Relaxed structures from a DFT study of B on Ga's site at the Ga core of the 30° Shockley partial in GaSb (F-43m)

They can include metastable forms and reference structures, such as a clean host or a free molecule. Learned potentials proposed many of the starting structures, and made any amorphous part.

The defect in the dipole's cell (BGa287Sb288), relaxed in r2SCAN:
576
Lattice="23.1983 -21.2788 1.0439 21.9976 21.2788 -0.9209 0 0 17.3492" pbc="T T T"
Sb 13.517 10.182 -0.386
Ga 31.077 11.063 -0.316
Sb 18.607 6.639 -0.195
Sb 26.133 6.623 -0.164
Ga 21.117 7.515 -0.162
Ga 28.627 7.503 -0.224
Sb 21.086 10.172 -0.176
Sb 28.593 10.155 -0.227
Ga 23.593 11.049 -0.17
Ga 16.043 11.056 -0.246
Sb 16.07 13.721 -0.216
Ga 26.092 14.589 -0.163
Sb 23.717 3.084 -0.077
Ga 18.676 3.985 -0.124
Ga 26.212 3.971 -0.106
Sb 23.591 13.706 -0.132
Ga 18.591 14.607 -0.146
Sb 26.117 17.245 -0.083
Sb 18.65 17.268 -0.059
Ga 21.174 18.16 -0.026
Ga 16.463 0.448 0.059
Ga 23.832 0.431 0.053
Sb 14.019 -0.485 0.15
Ga 14.038 -3.149 0.304
Ga 29.072 -3.09 0.264
Sb 31.696 -7.496 0.434
Sb 34.236 -3.863 0.434
Ga 11.615 -6.838 0.499
Ga 34.214 -6.553 0.535
Sb 11.631 -4.223 0.509
Sb 9.08 -7.584 0.64
Ga 6.607 -3.132 0.773
Ga 36.78 -3.012 0.923
Sb 6.647 -0.454 0.935
Ga 4.21 0.48 1.048
Sb 44.582 -0.451 1.179
Ga 42.104 0.452 1.244
Sb 4.559 3.122 1.308
Sb 36.948 -0.359 1.389
Ga 7.117 3.988 1.377
Ga 37.315 4.054 1.538
Sb 7.178 6.651 1.479
Sb 37.356 6.688 1.65
Ga 9.715 7.502 1.692
Sb 12.359 3.043 1.833
Sb 34.836 3.223 1.816
Ga 32.365 7.561 1.792
Sb 32.347 10.197 1.82
Ga 12.255 11.102 1.754
Sb 14.812 6.636 1.865
Sb 29.893 6.633 1.932
Sb 17.311 10.179 1.937
Sb 10.367 -0.68 2.006
Ga 14.868 3.975 1.951
Ga 29.986 3.979 1.983
Sb 22.376 6.627 2.016
Ga 17.331 7.519 1.959
Ga 24.878 7.505 2.005
Sb 24.843 10.159 1.995
Ga 27.342 11.037 1.95
Ga 19.827 11.059 1.99
Sb 19.837 13.719 2.028
Sb 27.331 13.688 1.985
Ga 22.349 14.6 2.048
Sb 32.525 -0.432 2.131
Sb 19.948 3.091 2.068
Sb 27.492 3.091 2.057
Ga 22.45 3.973 2.079
Sb 22.396 17.257 2.136
Ga 24.904 18.154 2.114
Sb 25.138 -0.451 2.212
Ga 20.1 0.442 2.243
Ga 27.63 0.438 2.168
Sb 20.198 -18.16 2.35
Ga 22.718 -17.266 2.33
Sb 17.612 -0.453 2.289
Ga 12.735 0.435 2.263
Sb 22.824 -14.612 2.427
Ga 25.337 -13.727 2.44
Ga 22.831 -6.64 2.44
Sb 22.774 -3.986 2.37
Ga 17.756 -3.107 2.395
Ga 25.277 -3.103 2.374
Ga 17.847 -13.711 2.49
Sb 17.853 -11.062 2.517
Sb 25.365 -11.068 2.471
Ga 20.35 -10.177 2.472
Ga 27.881 -10.187 2.519
Sb 20.33 -7.524 2.455
Sb 27.877 -7.527 2.493
Ga 15.316 -6.672 2.532
Sb 15.275 -4.016 2.481
Sb 30.356 -3.977 2.477
Ga 32.865 -3.049 2.53
Ga 12.865 -10.26 2.637
Ga 30.393 -6.637 2.576
Ga 10.338 -3.271 2.615
Sb 32.941 -11.095 2.686
Sb 12.844 -7.609 2.682
Sb 35.477 -7.496 2.74
Ga 34.817 0.711 2.654
Ga 7.826 -6.716 2.826
Sb 7.841 -4.073 2.888
Ga 38.007 -6.642 2.981
Ga 8.109 0.449 2.995
Sb 38.062 -3.977 3.07
Ga 40.612 -3.121 3.17
Sb 3.04 -0.456 3.22
Ga 0.564 0.458 3.285
Sb 40.888 -0.469 3.404
Ga 38.425 0.404 3.499
Sb 8.425 3.066 3.532
Sb 38.529 3.094 3.688
Ga 36.115 7.552 3.841
Ga 10.995 3.883 3.925
Sb 10.994 6.575 3.894
Ga 33.632 4.175 3.977
Sb 33.592 6.78 3.975
Ga 13.515 7.503 4.006
Sb 13.516 10.183 3.952
Ga 31.099 11.051 4.015
Sb 18.601 6.631 4.143
Ga 28.639 7.515 4.108
Sb 28.603 10.166 4.106
Ga 16.038 11.069 4.092
Sb 16.056 13.738 4.124
Sb 16.156 3.089 4.163
Sb 31.218 3.092 4.155
Ga 18.672 3.974 4.218
Ga 26.223 3.971 4.223
Sb 26.145 6.625 4.169
Ga 21.113 7.512 4.177
Sb 21.087 10.171 4.162
Ga 23.595 11.051 4.168
Sb 23.602 13.71 4.204
Ga 18.582 14.602 4.203
Ga 26.107 14.595 4.173
Ga 31.283 0.411 4.311
Sb 23.728 3.089 4.254
Sb 18.635 17.259 4.3
Sb 26.153 17.255 4.251
Ga 21.155 18.155 4.321
Sb 28.812 -0.453 4.393
Sb 21.399 -0.449 4.398
Ga 16.296 0.443 4.428
Ga 23.886 0.438 4.374
Sb 23.965 -18.156 4.497
Ga 26.495 -17.261 4.52
Ga 21.513 -3.101 4.529
Sb 13.794 -0.481 4.544
Ga 19.011 -17.271 4.568
Sb 19.081 -14.614 4.641
Sb 26.588 -14.605 4.613
Ga 21.579 -13.723 4.606
Sb 21.599 -11.066 4.638
Ga 24.104 -10.182 4.637
Sb 24.09 -7.526 4.618
Ga 19.078 -6.645 4.626
Ga 26.6 -6.649 4.646
Sb 19.022 -3.992 4.562
Sb 26.547 -3.994 4.567
Ga 14.012 -3.132 4.644
Ga 29.053 -3.098 4.609
Ga 29.114 -13.726 4.68
Sb 29.154 -11.061 4.702
Ga 16.608 -10.184 4.698
Sb 16.586 -7.535 4.689
Sb 14.125 -11.095 4.791
Ga 31.68 -10.177 4.826
Sb 31.698 -7.5 4.77
Ga 11.556 -6.671 4.839
Sb 34.248 -3.875 4.769
Ga 34.218 -6.561 4.87
Sb 11.528 -3.997 4.858
Sb 9.076 -7.58 4.975
Ga 6.666 -3.144 5.105
Ga 36.817 -3.069 5.249
Sb 6.908 -0.477 5.212
Ga 34.901 0.703 5.167
Ga 4.405 0.454 5.339
Sb 44.504 -0.456 5.557
Ga 42.027 0.45 5.639
Sb 4.57 3.112 5.632
Sb 37.186 -0.45 5.69
Ga 7.121 3.978 5.694
Sb 7.186 6.644 5.804
Ga 37.349 4.055 5.918
Sb 37.369 6.692 5.986
Ga 9.72 7.499 6.023
Sb 34.878 3.201 6.065
Ga 12.254 11.102 6.092
Sb 12.321 3.022 6.189
Sb 14.799 6.619 6.206
Ga 32.355 7.577 6.177
Sb 32.342 10.212 6.182
Ga 14.848 3.951 6.295
Ga 29.945 3.985 6.303
Sb 29.884 6.639 6.274
Ga 17.321 7.509 6.295
Ga 24.883 7.502 6.338
Sb 17.308 10.172 6.268
Sb 24.845 10.156 6.331
Ga 27.345 11.03 6.29
Ga 19.825 11.053 6.328
Sb 27.328 13.681 6.329
Sb 32.752 -0.375 6.413
Sb 19.96 3.094 6.405
Sb 27.465 3.088 6.407
Ga 22.464 3.973 6.417
Sb 22.381 6.627 6.351
Sb 19.841 13.713 6.366
Ga 22.353 14.598 6.381
Ga 24.913 18.159 6.439
Ga 20.13 0.444 6.54
Sb 22.405 17.256 6.466
Sb 17.649 -0.454 6.56
Sb 25.103 -0.456 6.58
Ga 27.582 0.435 6.553
Sb 20.232 -18.164 6.728
Ga 22.74 -17.264 6.692
Sb 22.77 -3.987 6.714
Ga 17.76 -3.108 6.72
Ga 25.271 -3.107 6.716
Sb 22.822 -14.608 6.769
Ga 17.858 -13.703 6.825
Ga 25.332 -13.716 6.781
Sb 25.368 -11.059 6.81
Ga 20.354 -10.174 6.813
Sb 20.329 -7.522 6.799
Sb 27.888 -7.516 6.83
Ga 22.829 -6.641 6.782
Sb 15.28 -4.014 6.802
Sb 30.379 -3.955 6.809
Ga 12.569 0.416 6.764
Sb 17.857 -11.056 6.859
Ga 27.885 -10.177 6.86
Ga 15.324 -6.668 6.86
Ga 30.407 -6.621 6.909
Ga 32.893 -3.011 6.853
Sb 32.941 -11.098 7.022
Ga 12.854 -10.23 6.959
Sb 12.844 -7.591 6.958
Sb 35.471 -7.496 7.083
Ga 10.312 -3.275 7.14
Ga 7.823 -6.729 7.17
Ga 37.999 -6.638 7.337
Sb 7.818 -4.089 7.26
Sb 38.04 -3.972 7.447
Ga 40.585 -3.108 7.522
Sb 3.096 -0.449 7.484
Ga 7.939 0.473 7.499
Ga 0.618 0.46 7.57
Sb 10.291 -0.678 7.75
Sb 40.761 -0.446 7.802
Sb 8.388 3.087 7.884
Ga 38.277 0.494 7.951
Sb 38.503 3.15 8.124
Sb 10.983 6.581 8.235
Ga 36.113 7.56 8.172
Ga 10.974 3.894 8.271
Ga 33.644 4.017 8.281
Sb 33.627 6.671 8.297
Ga 13.509 7.503 8.344
Sb 13.516 10.182 8.287
Sb 28.597 10.153 8.449
Ga 16.043 11.056 8.426
Ga 31.08 11.064 8.361
Sb 16.174 3.086 8.498
Sb 31.185 3.121 8.483
Ga 18.679 3.985 8.55
Sb 18.608 6.639 8.478
Sb 26.135 6.623 8.512
Ga 21.119 7.514 8.513
Ga 28.63 7.5 8.453
Sb 21.087 10.171 8.5
Ga 23.595 11.048 8.504
Sb 16.07 13.721 8.454
Sb 23.593 13.705 8.543
Ga 18.59 14.609 8.537
Ga 26.094 14.588 8.511
Ga 31.415 0.479 8.56
Sb 23.726 3.086 8.603
Ga 26.225 3.971 8.58
Sb 26.118 17.244 8.591
Sb 18.647 17.27 8.631
Sb 21.346 -0.449 8.75
Sb 28.921 -0.444 8.693
Ga 16.464 0.448 8.734
Ga 23.837 0.433 8.73
Ga 21.172 18.161 8.652
Sb 14.021 -0.486 8.825
Sb 23.978 -18.157 8.852
Ga 19.007 -17.265 8.922
Ga 26.508 -17.264 8.858
Sb 26.594 -14.607 8.942
Ga 21.577 -13.721 8.947
Sb 19.007 -3.988 8.902
Sb 26.557 -3.984 8.903
Ga 21.501 -3.101 8.869
Ga 29.068 -3.094 8.94
Sb 19.077 -14.608 8.984
Ga 29.122 -13.736 9.011
Sb 21.603 -11.065 8.976
Sb 29.156 -11.067 9.038
Ga 16.597 -10.188 9.038
Ga 24.108 -10.179 8.977
Sb 16.57 -7.536 9.031
Sb 24.098 -7.522 8.956
Ga 19.064 -6.643 8.966
Ga 26.608 -6.641 8.982
Ga 14.039 -3.15 8.981
Sb 14.102 -11.072 9.13
Sb 31.693 -7.499 9.109
Sb 34.233 -3.867 9.11
Ga 31.68 -10.178 9.162
Ga 11.619 -6.845 9.184
Ga 34.212 -6.556 9.211
Sb 11.633 -4.228 9.188
Sb 9.082 -7.584 9.316
Ga 6.608 -3.134 9.448
Ga 36.776 -3.01 9.617
Sb 6.648 -0.455 9.609
Ga 4.211 0.48 9.723
Sb 44.58 -0.45 9.863
Ga 42.104 0.458 9.93
Sb 4.561 3.122 9.979
Ga 7.118 3.987 10.049
Sb 36.946 -0.356 10.108
Sb 7.178 6.649 10.153
Sb 37.355 6.693 10.325
Ga 37.318 4.059 10.375
Ga 9.715 7.5 10.367
Ga 12.255 11.099 10.429
Sb 12.36 3.043 10.506
Sb 34.831 3.233 10.484
Sb 14.812 6.636 10.538
Ga 32.362 7.565 10.466
Sb 32.345 10.201 10.501
Ga 14.868 3.976 10.624
Sb 29.893 6.632 10.613
Ga 17.331 7.519 10.632
Sb 17.312 10.179 10.61
Ga 27.343 11.036 10.625
Sb 10.368 -0.681 10.678
Sb 19.948 3.092 10.744
Ga 29.994 3.978 10.702
Sb 22.377 6.626 10.691
Ga 24.879 7.504 10.681
Sb 24.844 10.158 10.669
Ga 19.827 11.06 10.666
Sb 19.838 13.72 10.706
Sb 27.332 13.687 10.66
Ga 22.35 14.6 10.722
Sb 32.528 -0.432 10.816
Ga 27.637 0.437 10.849
Sb 27.499 3.091 10.753
Ga 22.452 3.972 10.755
Sb 22.398 17.258 10.811
Ga 24.906 18.152 10.788
Sb 25.142 -0.451 10.889
Ga 12.736 0.434 10.937
Ga 20.1 0.442 10.919
Ga 22.72 -17.266 11.043
Sb 22.775 -3.985 11.046
Sb 17.612 -0.453 10.965
Sb 20.2 -18.158 11.094
Sb 22.826 -14.611 11.104
Ga 25.338 -13.726 11.116
Sb 25.365 -11.067 11.148
Ga 20.351 -10.177 11.147
Sb 20.331 -7.524 11.131
Ga 22.832 -6.639 11.115
Ga 17.756 -3.107 11.072
Ga 25.278 -3.103 11.051
Ga 17.848 -13.709 11.17
Sb 17.854 -11.061 11.195
Ga 27.881 -10.187 11.195
Sb 27.877 -7.527 11.169
Ga 15.316 -6.672 11.213
Sb 15.275 -4.016 11.159
Sb 30.354 -3.977 11.153
Ga 32.863 -3.051 11.204
Ga 30.392 -6.637 11.25
Ga 10.339 -3.271 11.291
Ga 34.809 0.731 11.338
Sb 32.941 -11.097 11.36
Ga 12.867 -10.261 11.353
Sb 12.845 -7.61 11.377
Sb 35.476 -7.499 11.415
Ga 7.827 -6.717 11.502
Sb 7.842 -4.074 11.562
Ga 38.01 -6.654 11.655
Sb 38.064 -3.993 11.744
Ga 8.111 0.449 11.668
Ga 40.597 -3.09 11.849
Sb 3.045 -0.458 11.896
Ga 0.572 0.458 11.963
Sb 40.853 -0.425 12.087
Ga 38.391 0.48 12.243
Sb 8.43 3.066 12.204
Ga 36.132 7.481 12.55
Ga 10.998 3.883 12.598
Sb 10.995 6.575 12.569
Sb 33.588 6.783 12.648
Sb 13.517 10.183 12.627
Sb 38.402 3.201 12.652
Ga 33.703 4.183 12.681
Ga 13.516 7.502 12.68
Ga 31.096 11.051 12.695
Sb 16.153 3.089 12.837
Sb 18.6 6.631 12.818
Sb 26.145 6.624 12.846
Ga 28.639 7.516 12.786
Sb 21.087 10.169 12.835
Sb 28.6 10.167 12.783
Ga 16.041 11.065 12.766
Ga 23.595 11.051 12.841
Sb 16.06 13.732 12.798
Ga 26.108 14.594 12.847
Sb 23.723 3.087 12.933
Sb 31.275 3.097 12.862
Ga 18.669 3.975 12.891
Ga 26.218 3.969 12.907
Ga 21.112 7.511 12.852
Sb 23.603 13.71 12.878
Ga 18.58 14.616 12.875
Sb 26.155 17.254 12.925
Ga 23.884 0.436 13.049
Ga 31.296 0.417 12.998
Sb 18.629 17.279 12.973
Ga 21.154 18.158 12.995
Sb 21.397 -0.452 13.073
Sb 28.823 -0.449 13.073
Ga 16.294 0.443 13.103
Sb 23.991 -18.158 13.185
Ga 26.515 -17.26 13.199
Sb 19.02 -3.999 13.238
Sb 26.549 -3.991 13.243
Ga 21.51 -3.105 13.205
Sb 13.793 -0.48 13.219
Ga 18.943 -17.262 13.302
Sb 19.084 -14.612 13.319
Sb 26.593 -14.604 13.288
Ga 21.583 -13.722 13.281
Sb 21.596 -11.068 13.313
Ga 24.103 -10.181 13.313
Sb 24.09 -7.526 13.294
Ga 19.075 -6.653 13.303
Ga 26.601 -6.646 13.323
Ga 14.011 -3.13 13.321
Ga 29.057 -3.093 13.286
Ga 29.117 -13.725 13.355
Sb 29.155 -11.06 13.378
Ga 16.603 -10.197 13.379
Sb 16.583 -7.547 13.367
Sb 31.696 -7.502 13.445
Sb 34.239 -3.885 13.442
Sb 14.137 -11.148 13.493
Ga 31.68 -10.179 13.501
Ga 11.553 -6.665 13.522
Ga 34.215 -6.569 13.545
Sb 11.526 -3.992 13.537
Sb 9.075 -7.58 13.653
Ga 6.667 -3.145 13.779
Ga 36.807 -3.111 13.916
Sb 6.914 -0.478 13.886
Ga 34.945 0.766 13.85
Ga 4.413 0.453 14.013
Sb 44.504 -0.454 14.231
Ga 42.029 0.46 14.315
Sb 4.588 3.111 14.307
Sb 37.165 -0.502 14.366
Ga 7.133 3.979 14.369
Sb 7.19 6.644 14.478
B 37.329 4.07 14.614
Sb 37.358 6.411 14.65
Sb 35.136 3.293 14.716
Ga 9.722 7.5 14.698
Ga 12.255 11.1 14.767
Sb 12.321 3.024 14.864
Sb 14.799 6.62 14.881
Sb 29.884 6.638 14.949
Ga 32.357 7.572 14.856
Sb 17.308 10.171 14.944
Sb 32.342 10.207 14.859
Ga 14.848 3.952 14.97
Ga 29.956 3.983 14.982
Sb 22.379 6.626 15.026
Ga 17.321 7.509 14.97
Ga 24.881 7.503 15.013
Sb 24.842 10.157 15.005
Ga 27.341 11.032 14.964
Ga 19.825 11.054 15
Sb 19.841 13.714 15.034
Sb 27.326 13.682 15.004
Sb 32.786 -0.332 15.093
Sb 19.953 3.092 15.078
Sb 27.471 3.087 15.082
Ga 22.455 3.972 15.09
Ga 22.354 14.599 15.054
Sb 22.407 17.256 15.137
Ga 24.915 18.158 15.112
Sb 17.646 -0.457 15.234
Ga 20.126 0.442 15.214
Ga 27.578 0.433 15.227
Sb 25.099 -0.46 15.254
Sb 20.251 -18.156 15.402
Ga 22.758 -17.258 15.365
Sb 22.829 -14.603 15.443
Sb 22.764 -3.999 15.389
Ga 17.758 -3.11 15.395
Ga 25.266 -3.113 15.391
Ga 12.568 0.418 15.438
Ga 17.804 -13.786 15.498
Ga 25.339 -13.712 15.455
Sb 17.824 -11.118 15.534
Sb 25.372 -11.054 15.485
Ga 20.325 -10.212 15.488
Ga 27.89 -10.17 15.534
Sb 20.314 -7.55 15.474
Sb 27.894 -7.507 15.505
Ga 15.322 -6.672 15.535
Ga 22.817 -6.656 15.457
Sb 15.278 -4.018 15.476
Sb 30.394 -3.936 15.483
Ga 32.913 -2.98 15.527
Ga 12.857 -10.242 15.635
Sb 12.844 -7.6 15.632
Ga 30.415 -6.607 15.584
Sb 32.943 -11.098 15.697
Sb 35.472 -7.499 15.758
Ga 7.82 -6.728 15.845
Ga 10.308 -3.266 15.815
Sb 7.817 -4.088 15.936
Ga 38.002 -6.651 16.011
Sb 38.042 -3.988 16.115
Ga 40.573 -3.086 16.194
Sb 3.102 -0.45 16.156
Ga 0.626 0.459 16.239
Ga 7.938 0.476 16.175
Sb 10.29 -0.673 16.428
Sb 40.734 -0.415 16.47
Sb 38.38 3.239 16.52
Ga 38.242 0.544 16.567
Sb 8.39 3.089 16.562
Ga 36.133 7.482 16.808
Ga 10.975 3.895 16.948
Ga 33.73 4.007 16.917
Sb 10.984 6.582 16.911
Sb 33.63 6.659 16.974
Ga 13.509 7.503 17.019
Sb 31.24 3.127 17.133
Ga 31.413 0.484 17.23
Sb 16.172 3.087 17.173
Sb 21.342 -0.453 17.423
Sb 28.92 -0.44 17.365
Sb 24.001 -18.158 17.515
Ga 18.946 -17.26 17.543
Ga 26.524 -17.262 17.528
Ga 21.497 -3.106 17.542
Sb 26.599 -14.605 17.616
Ga 21.579 -13.722 17.619
Ga 24.106 -10.179 17.649
Sb 24.097 -7.523 17.629
Ga 19.059 -6.652 17.639
Sb 19.004 -3.995 17.575
Sb 26.56 -3.983 17.576
Sb 19.077 -14.61 17.655
Ga 29.126 -13.733 17.685
Sb 21.599 -11.067 17.65
Sb 29.158 -11.065 17.712
Ga 16.591 -10.203 17.706
Sb 16.567 -7.549 17.702
Ga 26.608 -6.64 17.656
Sb 14.112 -11.129 17.779
Ga 31.682 -10.176 17.836
